DFT results

* Ga₂TaScSi₂(100) slab in C2, 4.5 Å thick film: PBE work function Φ 4.17 eV
* NiTiGe(100) slab in Pnma, 9.2 Å thick film: r2SCAN work function Φ 2.83 eV
* NbP (niobium phosphide) in I4₁md, (100) facet, 6.7 Å thick film: rev-vdW-DF2 work function Φ 4.87 eV
* antifluorite diiridium phosphide(111) slab, 6.5 Å thick film: PBE work function Φ 4.91 eV
* Sn₂Si₃CGe₄(010) slab in Imm2, 6.0 Å thick film: r2SCAN work function Φ 4.91 eV
* epsilon-tantalum nitride(101̄0) slab in P6̄2m, 7.5 Å thick film: PBEsol work function Φ 4.38 eV [experimental value: TaN (phase not stated): work function = 4.3 eV (film, approximate, gate metal)]
* LaB₁₂ (lanthanum dodecaboride) in Fm3̄m, (001) facet, 7.6 Å thick film: PBE work function Φ 4.62 eV
* HfTe₅ (hafnium pentatelluride) in Cmcm, freestanding sheet, 2-layer-thick film: PBE work function Φ 4.48 eV
* MoZrS₄ in Pmmn, freestanding sheet, 1 ML: LDA work function Φ 6.27 eV
* GeSSe, point defect V_Se (q = 0) in a sheet, calculated in a cell of 36 atoms: PBE (remark: doubtful) work function Φ 5.00 eV
* ZrTe₂ (zirconium ditelluride) in P3̄m1, freestanding sheet, 4-layer-thick film: PBE+D3(BJ) work function Φ 4.88 eV
* TiP-type hafnium phosphide(112̄0) slab, 7.3 Å thick film: r2SCAN work function Φ 4.01 eV